Computed values

AlCu2Pt [I-4m2, no. 119] | r²SCAN (remark: without LO-TO splitting) | highest phonon wavenumber at q = 0 (without LO–TO splitting): 288 cm-1
Cu2TiY [P4/mmm, no. 123] | PBEsol | lowest ω_opt(Γ) (< 0 if imaginary): 103.3 cm-1
Zn3HgCd2Se6 [P3m1, no. 156] | PBEsol (remark: doubtful: the gap is so narrow that the bands may be inverted) | reciprocal of the direction-averaged inverse hole effective mass: 0.117 m0
Ag2CdSe4 [I41/a] | rMS-RPBEl | average DOS within approximately ±0.4 eV of the Fermi level: 0.318 states/eV per atom